Calculated properties

When AlAsGaP [R3m] ((11$\bar{2}$0) biaxial strain, ε = -0.5%) is calculated with GGA-PBEsol, the calculated band-gap energy is 1.14 eV.

When Al$_{6}$Ir$_{2}$Pt [Pmmm] ((001) biaxial strain, ε = -0.5%) is calculated with r²SCAN, the calculated band-gap energy is 0.00 eV.